titanium monosilicide (Pnma, No. 62), atomic site-swapping disorder, degree of long-range order 0.75 on a scale from 0 (random) to 1 (ordered), ferromagnetic initial guess by GGA-PBEsol (remark: the lattice partly rebuilt itself on relaxing; a cell changed shape, which a film might not allow; relaxed without spin) => typical Si–Si nearest-neighbor distance 2.39 Å, typical distance d(Si–Ti) to the closest Ti atom 2.52 Å, typical Ti–Ti nearest-neighbor distance 2.91 Å
Co2Si (Pnma), randomly placed Co atoms on Si sites, 12.0 per 100 lattice sites, or 36% of the Si sites, begun with parallel moments by GGA-PBEsol => typical Si–Si nearest-neighbor distance 2.98 Å, typical distance d(Si–Co) to the closest Co atom 2.28 Å, typical Co–Co nearest-neighbor distance 2.34 Å